First-principles data

SrSeO₃ (Pnma, orthorhombic), (010) face, terminated by O over SrSeO by DFT-r2SCAN → surface energy 0.5 J/m2
Sr2PO3N (Pnma), (001) surface, ending in Sr over 2 O by DFT-r2SCAN → surface energy 0.9 J/m2
CsSO₃F (P2₁/c, monoclinic), (100) face, terminated by O over O and CsS by DFT-r2SCAN → surface energy 0.1 J/m2
HoVO₄ (I4₁/amd, tetragonal), (110) face, terminated by 2 O over HoV by DFT-r2SCAN → surface energy 0.9 J/m2
CaPdBN (P4/nmm, tetragonal), (001) face, terminated by CaN over B by DFT-r2SCAN → surface energy 0.9 J/m2
Sc₂Te₃ (Immm, orthorhombic), (001) face, terminated by a half-occupied layer of Te over Sc by r2SCAN+rVV10 → surface energy 0.6 J/m2
CaBi₂O₅ (Cmcm, orthorhombic), (021) face, terminated by a half-occupied layer of O over Ca by DFT-r2SCAN → surface energy 0.5 J/m2
HoCo2Si2 (I4/mmm), (001) surface, ending in half a plane of Ho over Si by DFT-r2SCAN → surface energy 2.0 J/m2
LaSiAs₃ (Pna2₁, orthorhombic), (010) face, terminated by As over Si₂As by DFT-r2SCAN → surface energy 0.7 J/m2
YScN₂ (R3̄m, rhombohedral), (101̄4) face, terminated by YScN₂ over YScN₂ by DFT-r2SCAN → surface energy 1.2 J/m2
BaIr₂Si₉ (C2/c, monoclinic), (001) face, terminated by Si over 2 Si by DFT-r2SCAN → surface energy 1.4 J/m2
Bi₃In₅S₁₂ (C2/m, monoclinic), (100) face, terminated by S over S and In by DFT-r2SCAN → surface energy 0.3 J/m2
PbTe3 (P4/mmm), (111) surface, ending in half a plane of PbTe over 2 Te by r2SCAN+rVV10 → surface energy 0.4 J/m2
PrCuPb (P6₃/mmc, hexagonal), (112̄4) face, terminated by PrCuPb over PrCuPb by DFT-r2SCAN → surface energy 1.0 J/m2
ScFeB₄ (Pbam, orthorhombic), (010) face, terminated by B over B and Sc by DFT-r2SCAN → surface energy 3.4 J/m2
Fe₂AlB₂ (Cmmm, orthorhombic), (001) face, terminated by a half-occupied layer of AlB₂ over 2 Fe by DFT-r2SCAN → surface energy 3.2 J/m2
EuBN2 (R-3c), (10-11) surface, ending in half a plane of N over BN, Eu, EuBN2, Eu, BN, 2 N and BN by DFT-r2SCAN → surface energy 1.2 J/m2
LaScSb (I4/mmm, tetragonal), (001) face, terminated by La over Sb by r2SCAN+rVV10 → surface energy 0.8 J/m2
delafossite CuInO2 (R-3m), (11-20) surface, ending in CuInO2 over CuInO2 by DFT-r2SCAN → surface energy 1.1 J/m2
Mn₃Sn₂Ge (P6/mmm, hexagonal), (101̄0) face, terminated by a half-occupied layer of MnGe over Sn by DFT-r2SCAN → surface energy 1.0 J/m2
beta-BaZrF₆, (111) face, terminated by F (out of BaF₂) over F, BaF (out of BaF₂) and Zr by DFT-r2SCAN → surface energy 0.5 J/m2
K₃P (P6₃/mmc, hexagonal), (101̄0) face, terminated by a half-occupied layer of K over K₂P by r2SCAN+rVV10 → surface energy 0.3 J/m2
RbHgSbSe3 (P21/c), (001) surface, ending in Sb over Se by r2SCAN+rVV10 → surface energy 0.4 J/m2
YAu₃ (Pmmn, orthorhombic), (010) face, terminated by a half-occupied layer of Au over a half-occupied layer of Au and YAu by DFT-r2SCAN → surface energy 1.1 J/m2